Compound  Space group  System  Theory  Remark  Surface energy [J/m2]
Mn3Ga4  R-3m  (0001) surface, 6.5 Å film  r²SCAN  doubtful: it includes the strain energy of another functional's geometry  1.3
RhMo2V3(101) slab  P4/mmm  film thickness 5.7 Å  PET-OMat-S (machine-learned potential)  -  2.7
bismuth orthovanadate(100) slab  C2  film thickness 6.3 Å  r²SCAN  -  0.4
Rh4Ir5(001) slab  I4/mmm  film thickness 7.6 Å  HSE06  doubtful: it includes the strain energy of another functional's geometry  3.2
ordered Ta0.625Nb0.375(110) slab  P4/mmm  film thickness 7.0 Å  r²SCAN  -  2.4
BaLa2Pt  R-3m  (11-20) surface, 10.6 Å film  HISS  doubtful: it includes the strain energy of another functional's geometry  0.7
MoNbSi(001) slab  Pnma  film thickness 12.0 Å  HSE06  doubtful: it includes the strain energy of another functional's geometry  2.7
Ir4Mg(110) slab  I4/m  film thickness 4.3 Å  OFR2  doubtful: it includes the strain energy of another functional's geometry  2.8
Mg2BaAs2(100) slab  I4/mmm  film thickness 8.6 Å  r²SCAN  -  0.9
Ta2CN(11-20) slab  P-6m2  film thickness 6.0 Å  PET-OMAD-S (machine-learned potential)  -  2.9
CuAgCs2O4(010) slab  Amm2  film thickness 13.0 Å  SevenNet-0 (machine-learned potential)  -  0.2
Al2Co3Ti5(110) slab  P4/mmm  film thickness 4.0 Å  PET-OMat-S (machine-learned potential)  -  1.6